crystal	case	theory	remark	initial-state Ga 1s core-level binding energy shift relative to the Ga average in the defect-free film [eV]	Ga 1s binding energy shift in the initial-state approximation, relative to the same atom without the defect [eV]
a-InGaZnO4 (cooling rate 270 K/ps)	Ga atom (bonded to 5 O; 3.43 Å from the defect) at interstitial H (charge -1; as H on metal; nearest metals Ga at 1.7 Å, In at 2.3 Å, Ga at 2.5 Å, Ga at 2.6 Å and Zn at 3.1 Å)	r2SCAN	not checked against measurements; a learned potential made the glass; usually not the lowest form at this charge; without the cell's charged background, about 0.2 eV higher per unit of positive charge; with the core hole its sign may differ	-0.28	0.04
glassy Ga2O3	Ga atom (bonded to 5 O; 2.62 Å from the defect) at interstitial H (charge +1; as a hydroxyl; nearest metals Ga at 2.5 Å, Ga at 2.6 Å, Ga at 2.6 Å, Ga at 3.2 Å and Ga at 3.3 Å)	r2SCAN	not checked against measurements; a learned potential made the glass; without the cell's charged background, about 0.2 eV higher per unit of positive charge; with the core hole its sign may differ	0.10	-0.07